First-principles data

## Sc2ZnO (R-3m)
r2SCAN meta-GGA results
bulk modulus: 110 GPa

## Nb7Ti4Zn4Pb16AsO48 (Cm, #8)
r2SCAN meta-GGA results
volume: 13.6 Å³/atom

## zirconium pentatelluride (Cmcm, #63)
r2SCAN+D4 results
formation energy: -0.58 eV/atom

## BaPdSn3 (I4mm)
r2SCAN meta-GGA results
density: 7.28 g/cm³
energy above competing phases: -55 meV/atom
cohesive energy: 3.83 eV/atom
states at Fermi level: 0.35 per eV per atom